When La2MgY (I4/mmm, No. 139) is calculated with r2SCAN, the largest spin moment within a sphere is 0.22 μB. We ran r2SCAN on zinc orthostannate (Cmmm, No. 65) and found that its electron mass (along a) is 0.21 m_e, its electron mass (along b) is 0.21 m_e and its electron mass (along c) is 0.23 m_e. In the lab, Zn2SnO4 (Fd-3m) shows an electron mass of 0.23 m_e.